B2GP-PLYP-D3(BJ)//ωB97X-D3(BJ) gives the gas-phase dissociative electron attachment e⁻ + SiH3Me → SiH2Me⁻ + H (remark: not checked against measurements) an Eth (thermochemical, 0 K) of 2.86 eV.
HSE06 hybrid DFT predicts that a substitutional Ni impurity at the Ga site in hexagonal GaN (charge -1, spin 1, about C1 symmetry, nucleus: Ga with 4 N at 1.90 to 1.96 Å, 3.17 Å from the atom with the most spin) (remark: the isotropic part lacks core polarization) has a principal value of A(⁶⁹Ga) closest to zero of 10.9 MHz, an intermediate-magnitude principal value of the ⁶⁹Ga hyperfine tensor of 11.1 MHz and a gallium-69 hyperfine parameter along the principal axis of strongest coupling of 13.9 MHz.
DD-PBE0 predicts that substitutional Cl on the O site in amorphous In-Zn-O (In:Zn = 5:1) (site-averaged) (remark: a learned potential made the glass; not checked against measurements; the sites that gave a value needn't be typical) has a reaction energy ΔE for V_O (charge +2) + ½Cl₂ → filled site (charge +1) with EF at the conduction band minimum (negative if favourable) of -1.69 eV and a reaction energy ΔE for V_O (charge 0) + ½Cl₂ → filled site (charge +1) with EF at the conduction band minimum (negative if favourable) of -2.43 eV.
RPBE//rev-vdW-DF2 gives the reaction Ni(EtCp)* + H* → Ni* + EtCpH* on Ni-terminated δ-Ni2Si(100) (axes b < a < c) (EtCpH: 1-ethylcyclopentadiene) (remark: the saddle is only one stage's, and another may be higher; DFT didn't follow the whole path) an activation energy relative to the separately adsorbed reactants of 0.78 eV.
r2SCAN+rVV10 gives SiH(NMe2)3 adsorbed on TiN(111), with a full layer of O in the places of the next N, and H on one O in three (coverage 1.08 per nm², intact) (remark: an idealized termination) a minimum H-bond length, surface O-H···N (H···acceptor distance) of 1.59 Å, a largest change in Si-N bond length on adsorption of 0.055 Å and a largest change in C-N bond length on adsorption of 0.031 Å.
r2SCAN molecular dynamics predicts that the recoil ejection of SiCl3 from the surface of (100)-oriented Si₀.₅Ge₀.₅ (2×1 reconstruction, starting termination of one H per dimer atom, subsequent HCl uptake of 3.3 nm⁻²) (single trajectory, recoil energy 4.139 eV, whole SiCl₃ group kicked along the outward surface normal, 1 Si–Ge bond to the surface, group's Si atom 1.19 Å below the topmost atom, 1.22 nm² cell, 0 K) has a net rise of the SiCl₃ over the first 22.79 fs of 0.54 Å, a net rise of the SiCl₃ over the first 46.99 fs of 1.04 Å, a net rise of the SiCl₃ over the first 75.59 fs of 1.52 Å, a net rise of the SiCl₃ over the first 112.99 fs of 2.01 Å and a net rise of the SiCl₃ over the first 170.19 fs of 2.51 Å.
rev-vdW-DF2//r2SCAN+rVV10 gives HfCl4 adsorbed on amorphous SiO₂ functionalized with 4.1 Si-CH₃ groups per square nanometer (surface cell area 1.45 nm²) (remark: not checked against measurements; one patch of a glass that a learned potential made; the slab may have a lower form) a non-dissociative adsorption energy (negative if bound) of -0.76 eV.
rev-vdW-DF2//PBE0-D3(BJ) predicts that the gas-phase reaction Al(Me-amd)(C2H5)2 → Al(Me-amd)(C2H5)(CH2) + CH3 (Me-amd: N,N'-dimethylacetamidinate) (remark: not checked against measurements) has a ΔH_rxn at 298 K of 346.4 kJ mol⁻¹.
RPBE predicts that the jump of one host Si atom into a neighboring Si vacancy in Pd2Si in P-62m (3.5 Å jump with fractional vector 0, 0, 1, from the 1b Si site to an equivalent one) (remark: not checked against measurements; the crystal distorts easily, so it may depend on the cell; may depend on the cell's size; another atom leaves its site on the way) has a migration barrier of 2.11 eV.
r2SCAN meta-GGA predicts that an oxygen–hafnium divacancy (V_O–V_Hf) in ferroelectric orthorhombic HfO₂ (most stable configuration of each charge state) (remark: not checked against measurements) has a V_rel (q = -3, EF = VBM) of 6.9 Å3 and a V_rel (q = -3, EF = CBM) of 1.5 Å3.
HSE06 hybrid DFT gives wurtzite GaN with La on 33.3% of the cation sites (stress-free, one quasi-random Ga32La16N48 cell) (remark: this method missed its lab check) a calculated band-gap energy (counting any defect levels) of 2.28 eV.
r2SCAN-D4//ωB97X-D3(BJ) predicts that the gas-phase dissociative electron attachment e⁻ + Hhfac → hfac + H⁻ (parent molecule: hexafluoroacetylacetone (enol), hfac: the neutral radical of the hexafluoroacetylacetonato ligand) (remark: not checked against measurements) has an Eth (thermochemical, 0 K) of 3.43 eV.